crystal & symmetry & case & experimental value & theory & result \\
\hline
Ba7Mn2O9 & P-1 & - & - & r²SCAN+U & ρ 5.84 g/cc \\
Tl2SnF6 & Fm-3m & - & - & r²SCAN+U & ρ 6.51 g/cc \\
inverse spinel NiMn$_{2}$O$_{4}$ & Imma & - & - & r²SCAN+U & ρ 5.21 g/cc \\
monoclinic barium cerium lutetium oxide (Ba$_{2}$CeLuO$_{6}$) & Pm & - & - & DFT (r2SCAN) & ρ 6.69 g/cc; formation energy with respect to competing phases 70 meV atom⁻¹; cohesive energy (E$_{coh}$) 6.15 eV per atom \\
orthorhombic ZrP$_{2}$O$_{7}$ & Pnnm & - & ZrP2O7 (cubic, Pa-3): density = 3.135 g/cm³ & DFT (r2SCAN) & ρ 2.81 g/cc; cohesive energy (E$_{coh}$) 6.07 eV per atom \\
tetragonal Ti$_{2}$TaTc intermetallic & P4mm & - & - & r²SCAN+rVV10 & ρ 9.49 g/cc; cohesive energy (E$_{coh}$) 6.47 eV per atom; density of states at the Fermi energy 0.69 per eV per atom \\
hexagonal rubidium oxide (Rb$_{2}$O$_{2}$) & P6$_{3}$/mmc & treated as non-magnetic & Rb2O2 (Immm): density = 3.8 g/cm³ & DFT (r2SCAN) & ρ 4.08 g/cc; cohesive energy (E$_{coh}$) 2.85 eV per atom \\
rhombohedral barium tin phosphide (BaSn$_{2}$P$_{2}$) & R$\bar{3}$m & - & - & DFT (r2SCAN) & ρ 5.20 g/cc; formation energy with respect to competing phases 25 meV atom⁻¹; cohesive energy (E$_{coh}$) 3.65 eV per atom \\
paramelaconite (Cu$_{4}$O$_{3}$) & - & - & density = 6.04 g/cm³ (paramelaconite, tetragonal) & r²SCAN+rVV10 & ρ 6.13 g/cc; formation energy with respect to competing phases 16 meV atom⁻¹; cohesive energy (E$_{coh}$) 4.24 eV per atom \\
Ti3Al & Fm-3m & - & Ti3Al (P63/mmc): density = 4.2 g/cm³ & DFT (r2SCAN) & ρ 4.20 g/cc; formation energy with respect to competing phases 69 meV atom⁻¹; cohesive energy (E$_{coh}$) 4.63 eV per atom; density of states at the Fermi energy 0.84 per eV per atom \\
monoclinic Bi$_{3}$ThO$_{4}$F$_{5}$ & P2$_{1}$/m & - & - & DFT (r2SCAN) & ρ 8.31 g/cc; cohesive energy (E$_{coh}$) 4.85 eV per atom \\
tetragonal KBF$_{4}$ & I4$_{1}$/a & - & KBF4 (orthorhombic, Pnma): density = 2.498 g/cm³ & DFT (PBE) & ρ 2.38 g/cc; formation energy with respect to competing phases 12 meV atom⁻¹; cohesive energy (E$_{coh}$) 4.97 eV per atom \\